First-principles data

Formula & Space group & System & Method & Mean a-axis lattice parameter in terms of the host cell [angstrom] \\
\hline
W & Im-3m & ordered alloy with Cu on 1 of 16 W sites, neutral W15Cu cell of symmetry Pm-3m & r2SCAN & 3.155 \\
copper & No. 225 & ordered Ni-for-Cu substitution (1 per 16 Cu sites), neutral Cu$_{15}$Ni cell, space group Im-3m & r2SCAN & 3.564 \\